Calculated properties

a mean-field microkinetic model on r2SCAN+rVV10//rev-vdW-DF2 (worse than guessing on published processes) run on thermal ALD of TiSi2 on Si/Ti-terminated C54-TiSi2(131) (axes a < b < c) from Ti(CH3CH(CH3)O)4, then SiHCl3, then H2, doses: 10 Pa for 2 s then 100 Pa for 10 s then 100 Pa for 10 s, with 5 s purges (remark: this model missed its lab check; growth from the precursor alone may be false; the model has no sink for the precursor's carbon, so any that stays limits growth; some by-products' volatility is assumed; saturation is unsure, as dense layers rebuild the surface; no growth of TiSi2, with solid SiO2 favoured; that may be false, as this functional puts deposition too far uphill) finished: net Si deposition per ALD cycle at 100 °C = 0.00 atoms/nm², net Ti deposition per ALD cycle at 100 °C = 0.00 atoms/nm², net Si deposition per ALD cycle at 200 °C = 0.00 atoms/nm², net Ti deposition per ALD cycle at 200 °C = 0.00 atoms/nm², net Si deposition per ALD cycle at 400 °C = 0.00 atoms/nm², net Ti deposition per ALD cycle at 400 °C = 0.00 atoms/nm²
harmonic transition-state theory on rev-vdW-DF2 run on AlCl_ads → Al_ads + Cl_ads on the (100) surface of rhodium (remark: this method missed its lab check on barriers) finished: log10 k_fwd (s⁻¹) at 200 °C = 4.7, log10 k_fwd (s⁻¹) at 300 °C = 6.0, log10 k_fwd (s⁻¹) at 400 °C = 6.9, log10 of the reverse rate coefficient in s⁻¹ per surface site at 300 °C, for unit coverages of the reacting species = 7.3, log10 of the reaction probability per gas-surface collision at 300 °C = 0.0
r2SCAN+rVV10 run on hydroxylated α-cristobalite SiO2(101) (single silanols, 4.9 OH/nm²), band of the Hf-N stretch of N bonded to two C and Hf (mixed with the rock of CH3 bonded to C; one mode per cell) at the reacting site before the step O-Hf(NEtMe)(OH)2* + H2O → O-Hf(OH)3* + HNEtMe (earlier: Hf(NEtMe)4 binds at O-H and loses NEtMe as HNEtMe, then H2O replaces the grafted group's NEtMe with OH, releasing HNEtMe (twice)), 1.6 nm² per periodic cell (remark: not checked against measurements; less sure, as it couples to atoms that were held) finished: IR intensity per cell with the field normal to the surface = 12 km/mol
RPBE//r2SCAN+rVV10 run on LaCl3(10-10), reaction La* + 3 Cl* + dmpe(g) → La vacancy + LaCl3(dmpe)(g) (dmpe = 1,2-bis(dimethylphosphino)ethane) at a top La atom (originally bonded to 8 Cl), 1.96 nm² slab cell (remark: not checked against measurements) finished: overall reaction energy per removed atom = 0.93 eV
DFT-HSE06 run on threefold-coordinated Si atom with one dangling bond and three Si neighbours, near the interface between Al2O3 and Si(001), 0.9 Å into the Si from interface 1, the upper (001) face of Si against Al2O3, total charge 0, reaction: Si-H + NH3 → Si-NH2 + H2 (remark: one path at one site in one model; an end point may not be fully relaxed; not checked against measurements) finished: final-state energy minus the summed energies of the separate neutral passivated site and gas-phase NH3 molecule = 0.34 eV
ωB97X-D3(BJ) run on the gas-phase abstraction ReCl5 + CH3 → ReCl4 + CH3Cl finished: molar reaction entropy ΔrS at T = 298 K and p = 1 bar = 22.9 J/(mol K), ΣZPE(products) − ΣZPE(reactants) = 16.3 kJ/mol
DFT-r2SCAN run on near-interface O interstitial at Al2SiO5 on GaN(0001), 1.3 Å into the GaN from interface 2, the N face, (000-1), of GaN against Al2SiO5, bonded to 4 Ga at charge +2, bonded to 3 Ga at charge -2 (remark: one site in one model; a metastable level in HSE06; the same calculation in HSE06 missed its lab check) finished: defect transition level (+1/0) above EV of GaN = 0.66 eV
harmonic transition-state theory on rev-vdW-DF2 run on elementary step SiHCl3* → SiCl3* + H* on CoSi(100) (Co/Si termination) precovered with 1.9 ethylcyclopentadienyl (EtCp) per nm², slab cell with a surface area of 1.56 nm² (remark: this method missed its lab check on clean surfaces' barriers; any barrier to entering the layer is left out; may be too fast, as any rise to the separated fragments isn't counted) finished: log10 of the reactive sticking probability at 300 °C, assuming no blocking by the layer = -2.2
DFT-r2SCAN run on hafnium(III) nitride (HfN) in Fm-3m, #225, free-standing 1.12 nm thick (110) film, 7-atomic-layer-thick film (remark: not checked against measurements; magnetic here, unlike the bulk, perhaps spuriously) finished: energy per atom relative to the bulk crystal at 0 K = 0.354 eV/atom, energy relative to bulk, normalised to the nominal surface area (T = 0 K) = 2.76 J m⁻²
DFT-r2SCAN run on amorphous ternary oxide containing gallium and zinc in a mole ratio of 2 to 1, O atom (bonded to 3 Ga; 2.84 Å from the defect) at an O vacancy (charge +2; the missing O was bonded to 2 Ga and 1 Zn; nearest metals Zn at 1.9 Å, Ga at 2.5 Å, Ga at 2.8 Å, Ga at 2.8 Å and Ga at 3.2 Å) (remark: such values missed their lab check; a learned potential made the glass) finished: ¹⁷O quadrupole coupling C_Q (eQV_zz/h) = 6.14 MHz, EFG asymmetry parameter η = 0.31
DFT-r2SCAN run on amorphous ternary oxide containing indium and zinc in a mole ratio of 5 to 1, In atom (neighbours O at 2.14, 2.15, 2.19, 2.20, 2.25 and 2.32 Å; nearest metal In at 3.27 Å; 2.37 Å from the defect) at interstitial H (charge +1; as a hydroxyl; nearest metals Zn at 2.3 Å, In at 2.4 Å, In at 2.4 Å, In at 2.6 Å and In at 3.7 Å) (remark: not checked against measurements; a learned potential made the glass; without the cell's charged background, about 0.2 eV higher per unit of positive charge; with the core hole its sign may differ) finished: In 1s XPS binding energy shift (initial-state approximation) referenced to the mean of all In sites in the defect-free film = 0.08 eV, ΔEB(In 1s, initial state) with respect to the same site in the defect-free cell = 0.41 eV
DFT-r2SCAN run on molybdenum mononitride (MoN) in Pnma, #62, Fe_i migration, lattice constants b < c < a finished: q_Bader(Fe) at the transition state = 0.53 e, magnetic moment of Fe at the transition state = 1.21 μB, relaxation volume at the saddle point = 17.5 Å³, minimum Fe-N distance at the transition state = 1.82 Å, minimum Fe-Mo distance at the transition state = 1.97 Å